DFT results

r2SCAN with spin–orbit coupling predicts that Cs2HI [R-3m, No. 166] has an energy separation of the spin-split valence bands of 0.00 meV, a valence-band spin-splitting coefficient α of 0.00 eV Å, a conduction-band spin splitting of 0.00 meV and a SOC-induced spin-splitting parameter α (conduction band) of 0.00 eV Å.
r2SCAN meta-GGA predicts that MoMnRuAl [F-43m, No. 216] has a plasma energy ħω_p of 2.82 eV, an rms electron group velocity at E_F of 2.78 ×10⁵ m/s and a bulk resistivity × electron mean free path of 19.5 ×10⁻¹⁶ Ω m².
r2SCAN+U+rVV10 shifted to the HSE06 gap predicts that InVF3 [C2/m, No. 12] has a refractive index for 589 nm light polarised at an angle of 21° to the a-axis of 1.96, a refractive index n for 589 nm light polarised at 40° to the c axis of 2.32 and a refractive index at 589 nm for light polarized along b of 2.41.
r2SCAN meta-GGA predicts that K2Al2O(OH)6 [Aea2, No. 41] has a hole effective mass along c of 4.1 m0, a m_h* (∥ b) of 7.2 m0 and an a-axis hole effective mass of 15 m0.